Computed values

Li4Pd3Bi3 (I-4m2) / DFT-r2SCAN / magnetic moment: 0.00 μB/atom
Zr2AsTe2 (R-3m) / vdW-DF-cx / magnetic moment: 0.00 μB/atom
ZrNbGe2 (Cmcm) / DFT-r2SCAN / magnetic moment: 0.00 μB/atom
spinel-type BeP2N4 / DFT-HSE06 / magnetic moment: 0.00 μB/atom
DyCu2S2I (P-3m1) / DFT-r2SCAN (remark: 4f moments left out) / magnetic moment: 0.00 μB/atom
Cu2AuNbSe4 (P-42m) / DFT-r2SCAN / magnetic moment: 0.00 μB/atom
NaTaB2O6 (Cm) / DFT-HSE06 / magnetic moment: 0.00 μB/atom
InTaS2 (P63/mmc) / DFT-r2SCAN / magnetic moment: 0.00 μB/atom
TlAuCl4 (C2/c) / r2SCAN+rVV10 / magnetic moment: 0.00 μB/atom
HgCdO2 (R-3m) / r2SCAN+rVV10 / magnetic moment: 0.00 μB/atom
Ga2GeO5 (P-1) / DFT-r2SCAN / magnetic moment: 0.00 μB/atom
Ba2Ru2Ge (Immm) / DFT-PBEsol / magnetic moment: 0.00 μB/atom